Calculated properties

## La4SiTe3 (space group P2/c)
r²SCAN+rVV10 results
mean Bader charge on lanthanum atoms: 1.53 e
mean Bader charge on silicon atoms: -1.99 e
mean Bader charge on tellurium atoms: -1.38 e

## monoclinic PtTa₂Se₆ (space group C2/m)
r²SCAN+rVV10 results
mean Bader charge on platinum atoms: -0.06 e
mean Bader charge on tantalum atoms: 1.82 e
mean Bader charge on selenium atoms: -0.60 e